hybrid DFT (HSE06) run on N_O-H complex near the a-SiO2/a-InGaZnO4 interface, 1.3 Å into the a-InGaZnO4 from interface 1 (remark: one site in one model; not checked against measurements) finished: energy gain on capture of a free H atom (positive if bound) without change of the charge state 0 = 4.68 eV, E_b(H) at E_F = E_C of a-InGaZnO4 (vs. free H atom, E_b > 0 means bound) = 4.21 eV
HISS run on Fe on Ga's site with added H near the interface of amorphous HfO2 on amorphous InGaZnO4, 2.9 Å into the amorphous InGaZnO4 from interface 1 (remark: one site in one model; not checked against measurements) finished: energy gain on capture of a free H atom (positive if bound) without change of the charge state +1 = 4.94 eV, energy gain on capture of a free H atom (positive if bound) without change of the charge state 0 = 3.20 eV, hydrogen binding energy (positive when bound, relative to the free atom) for E_F at the top of the valence band of amorphous InGaZnO4 = 5.78 eV, hydrogen binding energy (positive when bound, relative to the free atom) for a midgap Fermi level in amorphous InGaZnO4 = 4.61 eV, E_b(H) at E_F = E_C of a-InGaZnO4 (vs. free H atom, E_b > 0 means bound) = 3.20 eV